Simulation summary

strained cells' levels (r²SCAN, without spin-orbit coupling) predicts that S2Sb2Te [R3m] has an electron deformation potential of 4.2 eV.